First-principles data

Crystal  Symmetry  System  Method  Remark  Result  expt.
V2HgPt2O8  No. 70  -  PBE+U  -  largest on-site spin moment 0.000 Bohr magnetons  -
rock-salt niobium(IV) carbide  No. 225  -  LDA  -  N(E) within ~0.2 eV of EF 0.360 states/eV per atom; avg. Fermi velocity vF 8.191 10⁵ m/s; intraband plasma frequency ωp (isotropic average) 7.562 eV; mean ρ0 × λ over crystal directions 7.062 10⁻¹⁶ Ω m²  -
NbN (niobium(III) nitride)  No. 109  -1.5% biaxial strain parallel to (001)  PET-OMAD-S (machine-learned potential)  -  strain energy per atom 10.28 meV per atom; half-trace of the in-plane stress tensor (compression negative) -10.90 GPa  -
Pb2SnTiO6  Pmm2  -  PBEsol  -  formation enthalpy -1.91 eV/atom  -
ZrTiSn2S8  -  sheet, +3% biaxial strain in its plane  PBE  -  ionization energy 6.76 eV  -
CeBrCl2  Pm  -  revPBE  -  magnetic moment per atom 0.25 Bohr magnetons per atom  -
SeS2 (selenium disulphide)  No. 5  +2% biaxial strain parallel to (010)  LDA  -  volume per atom 21.4 A^3/atom  -
Sn2MgCd3O8  No. 6  -  PBEsol  -  electron effective mass m* 0.18 m0  -
ordered SnS0.5Se1.5  -  two-dimensional structure  r2SCAN  doubtful  ionization energy 6.37 eV  -
ilmenite-type manganese metagermanate  No. 148  under uniaxial strain of -1.2% in the [0001] direction  PBEsol  -  strain energy per atom 0.927 meV per atom; tension-positive uniaxial stress -2.340 GPa  -
CrO (chromous oxide)  No. 131  -1.6% biaxial strain parallel to (001)  PBEsol  doubtful  harmonic average of the effective mass of holes over crystal directions 6.411 m0  -
ordered PtGe0.25Si0.75  No. 6  +1% biaxial strain parallel to (010)  MS2  -  N(E) within ~0.2 eV of EF 0.234 states/eV per atom  -
Pb2ZrTiO6 (lead zirconate titanate 50/50)  No. 38  -  SevenNet-l3i5 (machine-learned potential)  -  lowest zone-centre optic mode frequency (negative when imaginary) 19.33 1/cm  -
α-gallium(III) phosphate  No. 152  -  rSCAN  doubtful: it includes the strain energy of another functional's geometry  formation enthalpy -2.22 eV/atom  formation enthalpy -1413 kJ/mol, or -2.441 eV/atom (trigonal)
Li2Sn2O5  Ccc2  +1.5% uniaxial strain along [010]  PBEsol  -  strain energy per atom 0.692 meV per atom; tension-positive uniaxial stress 1.019 GPa  -
beta-tin elemental silicon  -  -  PET-OMat-S (machine-learned potential)  -  lowest zone-centre optic mode frequency (negative when imaginary) 121.0 1/cm  -
SbB7N8  No. 38  -  LDA  doubtful  N(E) within ~0.4 eV of EF 0.190 states/eV per atom  -
YSc2AlN4  C2/m  -  PET-MAD-S 1.6 (machine-learned potential)  -  Voigt–Reuss–Hill shear modulus 134.8 GPa; E_VRH 324.6 GPa  -
CrZn2ScO5  No. 194  -  PBE+U  -  cell length a 3.315 Å; c 22.65 Å  -
CuNiIrRu  No. 25  -  PET-OMat-S (machine-learned potential)  -  volume per atom 12.9 A^3/atom  -
Ga2InP3  No. 156  (0001) biaxial strain, ε∥ = +1.5%, ε⊥ = 0  GFN1-xTB (tight binding)  -  strain energy per atom 5.266 meV per atom; half-trace of the in-plane stress tensor (compression negative) 2.317 GPa  -
GaInSc2O6  No. 146  -  PBEsol  without LO-TO splitting  maximum zone-center phonon frequency (no LO-TO splitting) 634 1/cm  -
Pb5SSeTe3  No. 107  -  PET-OMAD-S (machine-learned potential)  -  volume per atom 31.0 A^3/atom  -
ZrFe2SrO6  No. 44  +0.5% biaxial strain parallel to (001)  PBEsol  -  cell length a 5.450 Å; b-axis length 7.523 Å; c 5.276 Å; density 5.934 g cm⁻³; mean nearest-neighbour distance 1.986 Å; shortest center-to-vertex distance in the Fe coordination polyhedron 1.869 Å  -
PbSiCSn  No. 8  -  PBE  doubtful: it includes the strain energy of another functional's geometry  formation enthalpy 0.50 eV/atom  -
NiAl  P213  -  PBE  -  formation enthalpy -0.64 eV/atom  NiAl (β′, Pm-3m): formation enthalpy -118 kJ/mol (298 K)
ordered Mg0.375Zn0.625O  No. 6  -  SevenNet-0 (machine-learned potential)  -  volume per atom 12.3 A^3/atom  -
YSc2In2N5  I4/mmm  -  r2SCAN  -  density 6.277 g cm⁻³; mean nearest-neighbour distance 2.275 Å  -
SnInAg2  No. 156  +1.6% biaxial strain parallel to (0001)  optB88-vdW  doubtful  N(E) within ~0.2 eV of EF 0.371 states/eV per atom  -
HfZr3O8  Amm2  -1% biaxial strain in the (001) plane  PBE  -  electron effective mass m* 0.86 m0  -
hcp nickel  No. 194  -  r2SCAN  -  magnetic moment per atom 0.73 Bohr magnetons per atom  Ni (fcc, Fm-3m): saturation moment per atom 0.616 μB (ground state, T = 0)
Sn2Pb3S2Se3  No. 160  -1.5% biaxial strain parallel to (001)  PBEsol  -  c 52.40 Å; density 7.392 g cm⁻³; mean nearest-neighbour distance 2.947 Å; shortest center-to-vertex distance in the S coordination polyhedron 2.870 Å; maximum first-shell bond length around sulfur 2.960 Å; perpendicular strain ε⊥ along the (001) normal 1.596 %  -